formula  system  theory  remark  result
In_i in amorphous Cu50Ta50  relaxed from the largest voids, mean over sites  RPBE on r2SCAN geometries  the same calculation in r2SCAN missed its lab check; a learned potential made the glass; single hops understate the barrier to diffusion  smallest single-jump activation barrier 0.99 eV
a-In–Ga–Zn–O with cation ratio In:Ga:Zn = 2:1:3  In atom (bonded to 6 O; 3.67 Å from the defect) at interstitial H (charge -1; as H on metal; nearest metals Zn at 1.7 Å, In at 1.9 Å, Zn at 2.9 Å, Zn at 3.4 Å and Ga at 3.5 Å)  DFT-r2SCAN  not checked against measurements; a learned potential made the glass; usually not the lowest form at this charge; includes a lasting rearrangement of the glass; without the cell's charged background, about 0.2 eV higher per unit of positive charge; with the core hole its sign may differ  In 1s binding energy shift without final-state effects, relative to the In average in the defect-free film -0.41 eV; In 1s BE shift (initial state only, same atom, defective minus pristine) -0.34 eV